Q: What does HSE06 hybrid DFT give for Ge_Hf in an MIM capacitor (monoclinic HfO₂(010) dielectric, Mo(110) electrodes, 5.6 extra O/nm²) (2.8 Å from the outermost electrode plane at interface 1, site bonded to 7 O, 9.4×10¹³ cm⁻²) (remark: one site in one model; includes another atom's leaving its site; another form of the defect shifts it differently; only its sign was checked against measurements)?
A: The ΔΦ_e, positive for increasing effective work function is 0.40 eV.